DFT results

compound  space group  system  method  remark  result
Mn4GaAl3  Pmmm  no spin  WC  -  density of states within about 0.4 eV of the Fermi level 1.813 states/eV per atom
Ba<sub>2</sub>SrIn<sub>3</sub>Ge<sub>3</sub>H<sub>3</sub>  R3  -  MACE-MPA-0 (machine-learned potential)  without LO-TO splitting  top optical phonon 942 cm⁻¹
Mg3Y2LuN3O3  C2/m  -  HISS  -  mean electron mass 0.32 electron masses
IrCo<sub>4</sub>Ni<sub>2</sub>  R3m  -  DFT-PBEsol  -  net moment 1.13 μB per atom